Computed values

Compound & Case & Method & Remark & Singlet–triplet electronic energy gap (E$_{S}$ − E$_{T}$) [eV] \\
\hline
gaseous Mo(NH2)3⁺ & triplet, cation of: triamidomolybdenum & ωB97M-V//ωB97X-D3(BJ) & the singlet is spin-contaminated, so the true gap is probably about twice this & 0.30 \\
gaseous Re(OH)4⁻ & triplet, anion of: tetrahydroxorhenium & ωB97M-V//ωB97X-D3(BJ) & the singlet is spin-contaminated, so the true gap is probably about twice this; a ground state's spin is unsure & 0.25 \\